Computed values

1. O3-NaCoO2 [R-3m]: r2SCAN+U minimum over directions of the r2SCAN lattice thermal conductivity (LTC) at room temperature 16.09 W/mK, ratio of the largest to the smallest principal lattice thermal conductivity at room temperature calculated with r2SCAN 3.3, mean relative phonon linewidth at room temperature (BTE, r2SCAN) 0.8 %, largest eigenvalue of κ_lat (r2SCAN, phonon BTE, T = 300 K) 52.96 W/mK, MFP below which phonons contribute 50% of κ_lat at room temperature (r²SCAN, BTE) 50.4 nm, r2SCAN-BTE orientationally averaged lattice thermal conductivity at room temperature in the isotopically pure limit 40.70 W/mK